Calculated properties

- reaction in which the F⁻ anion in water splits the Si–N bond of SiF-NH at one vertex of a Si4(NH)6 cage mimicking silicon nitride (all other vertices bearing H), with 3 extra explicit water molecules and 1 M etchant, via an associative route: r2SCAN-D4/SMD//B3LYP-D4 (remark: this method missed its lab check; in ωB97M-V/SMD it lies below a neighboring minimum, so is no barrier from that side) Gibbs energy of the third transition state relative to the separated reactants (Si-N breaks, 25 °C) 29.6 kJ/mol
- the aqueous cleavage of the Si-O bond of SiF3-OSi(CH3)3 (a cluster model of a silylated oxide or low-k film) by H3PO4, 3 further explicit waters, etchant at 1 mol/L, associative path: ωB97M-V/C-PCM//B3LYP-D4 (remark: this method missed its lab check; in ωB97M-V/SMD it lies below a neighboring minimum, so is no barrier from that side) Gibbs energy of the third transition state relative to the separated reactants (H transfer, 25 °C) 28.5 kJ/mol
- aqueous cleavage of the Si-O bond of Si(OSiH3)2(CH3)-OSiH3 (a cluster model of a low-k organosilicate) by HF with acetic acid, 3 extra explicit H2O, [preassociated etchant] = 1 M, associative mechanism: PBE0-D3(BJ)/SMD//B3LYP-D4 (remark: this method missed its lab check; in ωB97M-V/SMD it lies below a neighboring minimum, so is no barrier from that side) Gibbs energy of the third transition state relative to the separated reactants (Si-O breaks, 25 °C) 58.1 kJ/mol
- aqueous cleavage of the Si-O bond of SiF2-O in the ring SiF2O(SiH2O)3 (a cluster model of SiO2) by HF2⁻, with 3 extra explicit water molecules and 1 M etchant, via an associative route: ωB97M-V/C-PCM//B3LYP-D4 (remark: this method missed its lab check; in ωB97M-V/SMD it lies below a neighboring minimum, so is no barrier from that side) Gibbs energy of the third transition state relative to the separated reactants (H transfer, 25 °C) -9.5 kJ/mol
- the aqueous cleavage of the Si-N bond of Si(SiH3)(NH2)2-NHSiH3 (a cluster model of silicon-rich nitride) by F⁻, 3 further explicit waters, etchant at 1 mol/L, associative path: DLPNO-CCSD(T)/CBS//B3LYP-D4 plus ωB97M-V/SMD solvation (remark: this method missed its lab check; the vibrations don't confirm a saddle) Gibbs energy of the third transition state relative to the separated reactants (Si-N breaks, 25 °C) 84.4 kJ/mol
- water attack on the SiN_x model cluster Si(NHSiH3)(NH2)2-NH2 in the aqueous phase with rupture of the Si–N bond, associative mechanism, in pure water, 3 extra water molecules treated explicitly: ωB97M-V/C-PCM//B3LYP-D4 (remark: this method missed its lab check; in ωB97M-V/SMD it lies below a neighboring minimum, so is no barrier from that side) Gibbs energy of the third transition state relative to the separated reactants (H transfer, 25 °C) 12.8 kJ/mol
- breaking of the Si-N bond by NH2O⁻(aq) in SiN_x modeled as the cluster Si(OH)3-NHSiH3, with 3 extra explicit water molecules and 1 M etchant, via an associative route: ωB97M-V/SMD//B3LYP-D4 (remark: this method missed its lab check; in ωB97M-V/SMD it lies below a neighboring minimum, so is no barrier from that side) Gibbs energy of the third transition state relative to the separated reactants (Si-N breaks and H transfer, 25 °C) 26.9 kJ/mol
- reaction of the HF2⁻ anion with YF2(H2O)–OY(OH)2(H2O) (model compound for Y2O3) that cleaves the Y–O linkage in water, explicit solvation by 3 further H2O, 1 mol dm⁻³ etchant, mechanism in which the metal first coordinates the new ligand: LC-ωPBE-D3(BJ)/SMD//B3LYP-D4 (remark: this method missed its lab check; in ωB97M-V/SMD it lies below a neighboring minimum, so is no barrier from that side; includes the metal's uptake of water; the metal may hold too few waters; forms with a further bridge, which can be much lower, were left out) Gibbs energy of the third transition state relative to the separated reactants (Y-O breaks, 25 °C) -92.6 kJ/mol
- neutral aqueous hydrolysis of SiF3–OSi(OH)2F (a cluster mimicking SiO2) at the Si–O bond, associative mechanism, in pure water, 3 extra water molecules treated explicitly: PBE0-D3(BJ)/SMD//B3LYP-D4 (remark: this method missed its lab check; in ωB97M-V/SMD it lies below a neighboring minimum, so is no barrier from that side) Gibbs energy of the third transition state relative to the separated reactants (H transfer, 25 °C) 18.2 kJ/mol
- reaction of the OH⁻ anion with Si(NH2)3–NHSi(CH3)3 (model compound for SiCN) that cleaves the Si–N linkage in water, with 3 extra explicit water molecules and 1 M etchant, via an associative route: ωB97M-V/C-PCM//B3LYP-D4 (remark: this method missed its lab check; in ωB97M-V/SMD it lies below a neighboring minimum, so is no barrier from that side) Gibbs energy of the third transition state relative to the separated reactants (Si-N breaks, 25 °C) 59.2 kJ/mol
- aqueous cleavage of the Sb-O bond of Sb(OH)2-OSb(OH)2 (a cluster model of the native oxide of a III-V compound of Sb) by HF2⁻, with 3 extra explicit water molecules and 1 M etchant, via an associative route: ωB97M-V/SMD//B3LYP-D4 (remark: this method missed its lab check; no saddle was found, so a constrained structure stands in for it) Gibbs energy of the third transition state relative to the separated reactants (Sb-O breaks, 25 °C) 18.6 kJ/mol
- the aqueous oxidation of the Ge-Ge bond of GeF3-GeH3 (a cluster model of germanium) by peracetic acid, 3 further explicit waters, etchant at 1 mol/L, multistep oxidation: ωB97M-V/SMD//B3LYP-D4 (remark: this method missed its lab check; no saddle was found, so a constrained structure stands in for it) Gibbs energy of the third transition state relative to the separated reactants (Ge-O forms, 25 °C) 11.9 kJ/mol
- breaking of the Si–H bond in Si(OH)2F-H by aqueous OH⁻, with 3 extra explicit water molecules and 1 M etchant, via an associative route: PBE0-D3(BJ)/SMD//B3LYP-D4 (remark: this method missed its lab check; in ωB97M-V/SMD it lies below a neighboring minimum, so is no barrier from that side) Gibbs energy of the third transition state relative to the separated reactants (H transfer, 25 °C) -8.0 kJ/mol
- H3PO4 attack on a Si(GeH3)(OH)2-GeH3 cluster representing SiGe with Si–Ge bond rupture in aqueous medium, with 3 extra explicit water molecules and 1 M etchant, via an associative route: LC-ωPBE-D3(BJ)/SMD//B3LYP-D4 (remark: this method missed its lab check; in ωB97M-V/SMD it lies below a neighboring minimum, so is no barrier from that side) Gibbs energy of the third transition state relative to the separated reactants (H transfer, 25 °C) 64.6 kJ/mol
- the aqueous cleavage of the Si-O bond of SiH2(SiH3)-OH (a cluster model of silicon) by HF, 3 further explicit waters, etchant at 1 mol/L, associative path: ωB97M-V/SMD//B3LYP-D4 (remark: this method missed its lab check; no saddle was found, so a constrained structure stands in for it) Gibbs energy of the third transition state relative to the separated reactants (Si-O breaks, 25 °C) 13.3 kJ/mol
- wet-etch step in which aqueous OH⁻ cleaves the Si-Si bond of the Si(OSiH3)3-SiH3 cluster representing the silicon underlying the native oxide, with 3 extra explicit water molecules and 1 M etchant, via an associative route: ωB97M-V/C-PCM//B3LYP-D4 (remark: this method missed its lab check; in ωB97M-V/SMD it lies below a neighboring minimum, so is no barrier from that side) Gibbs energy of the third transition state relative to the separated reactants (H transfer, 25 °C) -22.7 kJ/mol
- splitting of the Si–Si bond of the SiGe model cluster Si(GeH3)2(OH)-SiH3 on reaction with the F⁻ anion under aqueous conditions, with 3 extra explicit water molecules and 1 M etchant, via an associative route: ωB97M-V/SMD//B3LYP-D4 (remark: this method missed its lab check; in ωB97M-V/SMD it lies below a neighboring minimum, so is no barrier from that side) Gibbs energy of the third transition state relative to the separated reactants (H transfer, 25 °C) 50.4 kJ/mol
- Si(OH)3-H oxidation at the Si-H bond (oxidant: AcOOH, solvent: water), extra explicit H2O: 3, etchant: 1 mol/L, reaction type: multistep oxidation: ωB97M-V/C-PCM//B3LYP-D4 (remark: this method missed its lab check; probably too high, as this functional overestimates saddles with a long O-O bond) Gibbs energy of the third transition state relative to the separated reactants (H-O forms, Si-H breaks, O-O breaks and 2 H transfers, 25 °C) 111.2 kJ/mol
- breaking of the Si-N bond by OH⁻(aq) in SiN_x modeled as the cluster SiF3-NHSiH3, with 3 extra explicit water molecules and 1 M etchant, via an associative route: LC-ωPBE-D3(BJ)/SMD//B3LYP-D4 (remark: this method missed its lab check; in ωB97M-V/SMD it lies below a neighboring minimum, so is no barrier from that side) Gibbs energy of the third transition state relative to the separated reactants (H transfer, 25 °C) -22.8 kJ/mol
- F⁻-promoted hydrolytic cleavage of the Si–N bond of Si(NH2)3-NHSiH3 (a cluster representing silicon nitride) in water, with 3 extra explicit water molecules and 1 M etchant, via an associative route: PBE0-D3(BJ)/SMD//B3LYP-D4 (remark: this method missed its lab check; in ωB97M-V/SMD it lies below a neighboring minimum, so is no barrier from that side) Gibbs energy of the third transition state relative to the separated reactants (H transfer, 25 °C) 44.8 kJ/mol, Gibbs energy of the fourth transition state relative to the separated reactants (Si-N breaks, 25 °C) 45.2 kJ/mol
- aqueous Ti(OH)2F-OTi(OH)3 + H2O2 reaction (Ti–O cleaved, etchant O–O bond preserved, TiO2 cluster model), explicit solvation by 3 further H2O, 1 mol dm⁻³ etchant, mechanism in which the metal first coordinates the new ligand: ωB97M-V/C-PCM//B3LYP-D4 (remark: this method missed its lab check; in ωB97M-V/SMD it lies below a neighboring minimum, so is no barrier from that side; includes the metal's uptake of water; the metal may hold too few waters; forms with a further bridge, which can be much lower, were left out) Gibbs energy of the third transition state relative to the separated reactants (Ti-O forms and 2 H transfers, 25 °C) -10.8 kJ/mol
- etch reaction of Si(SiH3)F2-SiH3 with NH4⁺/F⁻ (silicon cluster model, Si-Si bond breaking, aqueous), 3 extra explicit H2O, [preassociated etchant] = 1 M, associative mechanism: r2SCAN-D4/SMD//B3LYP-D4 (remark: this method missed its lab check; in ωB97M-V/SMD it lies below a neighboring minimum, so is no barrier from that side) Gibbs energy of the third transition state relative to the separated reactants (2 H transfers, 25 °C) 28.1 kJ/mol
- the aqueous cleavage of the Ge-O bond of GeF3-OSiH3 (a cluster model of SiGe's oxide) by HF, 3 further explicit waters, etchant at 1 mol/L, associative path: r2SCAN-D4/SMD//B3LYP-D4 (remark: this method missed its lab check; in ωB97M-V/SMD it lies below a neighboring minimum, so is no barrier from that side) Gibbs energy of the third transition state relative to the separated reactants (H transfer, 25 °C) -62.3 kJ/mol, Gibbs energy of the fourth transition state relative to the separated reactants (H transfer, 25 °C) -46.1 kJ/mol
- reaction of the F⁻ anion with the silicon nitride model compound Si(OH)3-N(SiH3)2 to break the Si–N bond under aqueous conditions, with 3 extra explicit water molecules and 1 M etchant, via an associative route: r2SCAN-D4/SMD//B3LYP-D4 (remark: this method missed its lab check; in ωB97M-V/SMD it lies below a neighboring minimum, so is no barrier from that side) Gibbs energy of the third transition state relative to the separated reactants (Si-N breaks and H transfer, 25 °C) 65.2 kJ/mol